Calculated properties

PBEsol + Boltzmann transport with a constant mean free path predicts that orthorhombic Nb<sub>7</sub>B<sub>6</sub>C<sub>3</sub> (Cmmm, no. 65) (DFT-r2SCAN optimised structure, a<sub>0</sub> < c<sub>0</sub> < b<sub>0</sub>) (remark: the same calculation in r2SCAN missed its lab check; so anisotropic that a polycrystal's value can lie far from the mean) has an apparent carrier concentration from the magnitude of the mean Hall coefficient at 295 K of 1.38 ×10²² cm⁻³ and a ratio of Hall mobility to mean free path (in nm) at 295 K of 1.95 cm²/Vs. LAK + Boltzmann transport with a constant mean free path predicts that Zr2Ga (I4/mcm) (r2SCAN structure) (remark: the same calculation in r2SCAN missed its lab check) has an apparent carrier concentration from the magnitude of the mean Hall coefficient at 295 K of 4.21 ×10²² cm⁻³ and a ratio of Hall mobility to mean free path (in nm) at 295 K of 1.19 cm²/Vs. PBEsol + Boltzmann transport with a constant mean free path gives β-LiSn (I4<sub>1</sub>/amd, no. 141) (r2SCAN lattice parameters and atomic positions) (remark: the same calculation in r2SCAN missed its lab check) an apparent carrier concentration from the magnitude of the mean Hall coefficient at 295 K of 1.06 ×10²² cm⁻³ and a ratio of Hall mobility to mean free path (in nm) at 295 K of 2.93 cm²/Vs. r2SCAN + Boltzmann transport with a constant mean free path gives tetragonal La<sub>2</sub>MgNi<sub>2</sub> (P4/mbm, no. 127) (r2SCAN lattice parameters and atomic positions) (remark: this method missed its lab check) an apparent carrier concentration from the magnitude of the mean Hall coefficient at 295 K of 4.78 ×10²² cm⁻³ and a ratio of Hall mobility to mean free path (in nm) at 295 K of 0.753 cm²/Vs.